Compound & Space group & System & Functional & Work function Φ [eV] & observed \\
\hline
(0001) Ir2LaO6 surface & P-31m, #162 & - & r2SCAN meta-GGA & 4.92 & - \\
YNi3ZnB & P6/mmm & (10-11) surface, no spin & r2SCAN meta-GGA & 3.77 & - \\
ReNi & P4/mmm & (101) surface & r2SCAN meta-GGA & 5.30 & - \\
MoGa2 & Fddd & (311) surface & r2SCAN+rVV10 & 4.48 & - \\
MnPt & P4/mmm & (102) surface & r2SCAN meta-GGA & 4.11 & - \\
(010) Ag2LiF4 surface & Fddd, #70 & - & r2SCAN meta-GGA & 6.47 & - \\
(100) Cu2LiP2 surface & I4/mmm, #139 & - & r2SCAN meta-GGA & 4.25 & - \\
(331) L21 FeCo2Ge surface & - & - & r2SCAN meta-GGA & 4.27 & - \\
(60-1) VO2 surface & C2, #5 & - & r2SCAN meta-GGA & 4.99 & VO2 (P21/c): work function = 4.81 eV \\
(011) AgAsSe surface & Pnma, #62 & - & r2SCAN meta-GGA & 5.27 & - \\
(112) TaZrP surface & Pnma, #62 & - & r2SCAN+rVV10 & 3.94 & - \\
Ti2S3 & C2/m & (001) surface & r2SCAN meta-GGA & 3.83 & - \\
(21-30) C14 Zn2Ti surface & - & - & r2SCAN meta-GGA & 4.17 & - \\
(10-11) PtMn3 surface & P63/mmc, #194 & - & r2SCAN meta-GGA & 3.95 & - \\
(110) Mo2ScO6 surface & P42/mnm, #136 & - & r2SCAN meta-GGA & 4.62 & - \\
(112) MnMoP surface & Pnma, #62 & - & r2SCAN meta-GGA & 4.24 & - \\